Calculated properties

Q: What does BEEF-vdW give for BaSrRh2Co2Sn4 (space group Imma) (remark: doubtful: it includes the strain energy of another functional's geometry)?
A: The ΔH_mix relative to BaRhCoSn2 (P4/nmm) and SrRhCoSn2 (P4/nmm) is 1.937 meV/atom.